{"formula": "Mo0.75W0.25Te2 on PbI2", "xc": "r²SCAN+rVV10", "binding energy Eb [meV/Å²]": 11.59, "d_int [Å]": 3.866, "interface dipole [eV]": 0.029}
{"formula": "Ir impurity in Au at T = 700 K", "xc": "r2SCAN", "segregation free energy at grain boundaries (ΔF_seg) [eV]": -0.071, "solute segregation energy at the strongest trapping site [eV]": 0.026, "misfit volume ΔV [Å^3]": -3.824}
{"formula": "P63/mmc Ru2B3(10-10) on I-42d CdGeAs2(101)", "xc": "r²SCAN+rVV10", "remark": "this method failed a lab check: work of separation", "ideal work of separation (W_sep) [J/m²]": 1.69}
{"formula": "trigonal GeO2 (10-10) covered by cubic AuZn (110)", "xc": "r²SCAN+rVV10 with HSE06 band edges", "remark": "this method failed a lab check: a barrier's change between two metals on one substrate", "n-SBH [eV]": 1.48, "p-SBH [eV]": 3.95}
{"formula": "InP/In0.9375Ga0.0625As0.25P0.75 heterojunction, strained to InP (001)", "xc": "HSE06 with spin–orbit coupling", "CBO (In0.9375Ga0.0625As0.25P0.75 relative to InP) [eV]": -0.113, "VBO (InP relative to In0.9375Ga0.0625As0.25P0.75) [eV]": -0.158, "computed energy gap of InP [eV]": 1.384, "computed energy gap of In0.9375Ga0.0625As0.25P0.75 [eV]": 1.113}
{"formula": "LaPt5 contact on GaN (0001)", "xc": "r²SCAN with HSE06 band edges", "remark": "this method failed its lab check", "n-SBH [eV]": 1.27, "p-SBH [eV]": 1.88}
{"formula": "cubic PtIn2 (111) on orthorhombic Sb2Se3 (100)", "xc": "r²SCAN+rVV10", "minimum atom–atom distance between film and substrate [Å]": 2.64, "interface dipole [eV]": -0.28}
{"formula": "orthorhombic NiSi (011) on cubic InSb (100)", "xc": "r²SCAN+rVV10", "minimum atom–atom distance between film and substrate [Å]": 2.55}